Task: estimate the r2SCAN result for ordered CdS₀.₂Se₀.₈ [No. 160] (remark: without LO-TO splitting).
Answer: maximum zone-center phonon frequency (no LO-TO splitting) 276 1/cm

Q: What does PET-OMat-S (machine-learned potential) give for ordered Sn₀.₂₅Ge₀.₇₅S₀.₅Se₀.₅ [No. 160] (-1% biaxial strain in the (0001) plane) (remark: without LO-TO splitting)?
A: The maximum zone-center phonon frequency (no LO-TO splitting) is 267 1/cm.

Task: estimate the PET-MAD-S 1.6 (machine-learned potential) result for HfSiC₂ [No. 186] (remark: without LO-TO splitting).
Answer: maximum zone-center phonon frequency (no LO-TO splitting) 891 1/cm

Q: What does MACE-MPA-0 (machine-learned potential) give for ScNb₂Mn₃ [No. 123] (remark: without LO-TO splitting)?
A: The maximum zone-center phonon frequency (no LO-TO splitting) is 231 1/cm.